We ran DFT (PBEsol) on C3Ge3Sn2 in P3m1, #156 and found that its density of states within about 0.2 eV of the Fermi level is 0.314 states/eV per atom.